Simulation summary

[rev-vdW-DF2] MgCoZn11 in P-1, In substituting for Zn (next to 1 Co, 2 Mg and 9 Zn), 1 in 22: density of electronic states g(E) within roughly 0.4 eV on either side of the Fermi level = 0.361 states/eV per atom
[HSE06+D3(BJ)] AgH4NS4W in I-4, Si substitutional on N (Si_N), 1-in-4 replacement (remark: doubtful: it includes the strain energy of another functional's geometry): ΔE_sub = 4.5 eV
[DFT (LDA)] Ag2CdGa2S8Zn3 in P1: computed largest gap near E_F = 1.157 eV, computed E_LUMO − E_HOMO = 1.157 eV
[DFT-r2SCAN] YAu2Al3 in P6/mmm, neutral Au interstitial, 54-atom cell (remark: doubtful): density of electronic states g(E) within roughly 0.4 eV on either side of the Fermi level = 0.254 states/eV per atom
[DFT-r2SCAN] LuZnSn2 in P4/nmm, (100) surface, 8.5 Å film: mean NN distance = 2.835 Å, film thickness (nucleus to nucleus) = 6.906 Å, shortest nearest-neighbor distance = 2.627 Å
[DFT-r2SCAN] Hf3MoRu2, (110) film, thickness ≈ 11 Å, Co substituted for the outermost Ru: density of electronic states g(E) within roughly 0.2 eV on either side of the Fermi level = 0.904 states/eV per atom
[r2SCAN+rVV10] CHf6N in P-31c, Cl substitutional on C (Cl_C), dopant: Cl, 25%: density of electronic states g(E) within roughly 0.4 eV on either side of the Fermi level = 0.557 states/eV per atom
[r2SCAN+SOC] C4Ti3W in I4/mmm, (100) surface, 10.7 Å thin film: density of electronic states g(E) within roughly 0.2 eV on either side of the Fermi level = 0.274 states/eV per atom
[TM] HfPd3 in R-3m, (0001) surface, 4.6 Å thin film (remark: doubtful: it includes the strain energy of another functional's geometry): surface formation energy = 2.1 J/m²
[BEEF-vdW] Mo2NbTe8W in P-6m2, Sb substitutional on Te (Sb_Te) (site 4 of 4), 1-in-32 replacement (remark: doubtful: the cells may differ in a second way, such as a distortion that only some of them made, so their differences needn't come from the stated change): density of electronic states g(E) within roughly 0.4 eV on either side of the Fermi level = 0.455 states/eV per atom
[r2SCAN+D3(BJ)-ATM] N4Sc2Zr3 in P-3m1, (10-10) surface, 11.1 Å thin film: surface formation energy = 2.8 J/m²
[PBEsol+DMFT] Fe2MnSi in Fm-3m, Pt substitutional on Si (Pt_Si), 1-in-8 replacement: largest local d moment surviving at long times in the paramagnet = 2.583 μB, largest instantaneous d-shell moment m_inst = 2.969 μB
[MS0] CoIrMo2 in P4/mmm (remark: doubtful: it includes the strain energy of another functional's geometry): ΔE_f = -0.1 eV per atom
[MACE-MPA-0+D3(BJ) (machine-learned potential)] As3SbTe6 in P21/m, Pb substitutional on Sb (Pb_Sb), 1-in-4 replacement: ΔE_sub = -0.3 eV
[DFT-HSE06] SeSi2, sheet: cell length a = 3.600 Å, length of lattice vector b = 3.923 Å, distance between the outermost atomic planes = 6.983 Å
[DFT-r2SCAN] Fe8Mo3W in P3m1: density of electronic states g(E) within roughly 0.4 eV on either side of the Fermi level = 0.787 states/eV per atom, spin polarisation of the electronic states near the Fermi level = -6.45 %, largest on-site spin moment = 2.737 μB
[DFT-r2SCAN] Al2MoNi9 in P4/mmm, Mn substitutional on Ni (Mn_Ni) (site 4 of 4), dopant: Mn, 5.56%: density of electronic states g(E) within roughly 0.4 eV on either side of the Fermi level = 0.620 states/eV per atom, spin polarisation of the electronic states near the Fermi level = -24.11 %, total magnetization of the cell = 2.688 μB, largest on-site spin moment = 2.754 μB
[PET-MAD-S 1.6+D3(BJ) (machine-learned potential)] RaSb2O6 in P-31m: volume per atom = 16 A^3/atom
[DFT-HSE06] NiZnAs in P4/nmm, neutral Zn-on-Ni antisite, 24-atom cell, from the pure elements (remark: doubtful: it includes the strain energy of another functional's geometry): ΔE_f = 1.0 eV
[HISS] Fe3Al2B2 in Cmmm, (110) surface, 11.4 Å film (remark: doubtful): work function Φ = 4.3 eV
[SOGGA] Mg5RhCu in C2/m: density of electronic states g(E) within roughly 0.4 eV on either side of the Fermi level = 0.408 states/eV per atom
[DFT-r2SCAN] BMgMnY2 in P4/mmm: cell length a = 5.198 Å, cell parameter along the c axis = 4.083 Å, theoretical density = 4.032 g/cm3, mean NN distance = 2.517 Å, average bond length from Mn to its 2 closest atoms = 2.042 Å
[DFT-r2SCAN] MgPb4S4Se in Imm2, (100) surface, 4.1 Å film: mean NN distance = 2.614 Å, film thickness (nucleus to nucleus) = 2.760 Å, shortest nearest-neighbor distance = 2.371 Å
[DFT-PBEsol] AuBaO2 in C2/m: computed E_g (direct) = 1.493 eV
[DFT-HSE06] Mo5N8V3 in P2/m, neutral N vacancy (Vac_N) (site 3 of 4), 32-atom host supercell, chemical potentials taken from the elemental phases (remark: doubtful: it includes the strain energy of another functional's geometry): ΔE_f = 2.5 eV
[DFT-HSE06] Ti3W4 in R-3m (remark: doubtful: it includes the strain energy of another functional's geometry): ΔE_f = 0.0 eV per atom
[DFT-r2SCAN] AlAsGa3N3 in Pm, Sn substitutional on Ga (Sn_Ga) (site 4 of 6), 1-in-12 replacement: density of electronic states g(E) within roughly 0.4 eV on either side of the Fermi level = 0.052 states/eV per atom
[DFT-r2SCAN] BiMgPd5 in P4/mmm, neutral Mg vacancy (V_Mg), 28-atom supercell: density of electronic states g(E) within roughly 0.4 eV on either side of the Fermi level = 0.582 states/eV per atom
[optB86b-vdW+U] orthorhombic CuGeO3, Zn substitutional on Ge (Zn_Ge), 1-in-8 replacement (remark: not the ground state): total magnetization of the cell = 6 μB, largest on-site spin moment = 0.706 μB
[DFT-r2SCAN] InSbSe2 in R-3m, Br substitutional on Se (Br_Se), 1-in-14 replacement: computed E_LUMO − E_HOMO = 0.000 eV
[DFT-PBEsol] HfNZr2 in R-3m: C13 = 70.55 GPa, C33 = 260.0 GPa, C44 = 35.46 GPa, Hill-averaged Poisson ratio = 0.311, polycrystalline longitudinal sound velocity = 4.969 km s⁻¹, polycrystalline transverse sound velocity = 2.600 km s⁻¹
[HSE03] CoFe3In4Ti8 in P1 (remark: doubtful: it includes the strain energy of another functional's geometry): mixing enthalpy with respect to C2/m Ti2CoIn and C2/m Ti2FeIn = 12.96 meV per atom